DFT results

r²SCAN gives KBiTe₂ (Fd3̄m, cubic) a magnetization M of 0.00 μB per atom. HSEsol predicts that TlIn₁₆Se₇S₁₆ (Pmm2, orthorhombic) has a magnetization M of 0.00 μB per atom. r2SCAN+rVV10 predicts that LiNbO₂F₂ (P2₁/c, monoclinic) has a magnetization M of 0.00 μB per atom. r²SCAN gives TaPd9In2 (P4/mmm) a magnetization M of 0.00 μB per atom. r2SCAN+rVV10 gives Sr2Mg4SbAs3 (P-3m1) a magnetization M of 0.00 μB per atom. r2SCAN+rVV10 gives K₂PtSb₂ (Cmcm, orthorhombic) a magnetization M of 0.00 μB per atom. r²SCAN gives NaHf3TaC3S2 (R3m) a magnetization M of 0.00 μB per atom. r2SCAN+rVV10 predicts that GeTe (R-3m) has a magnetization M of 0.00 μB per atom.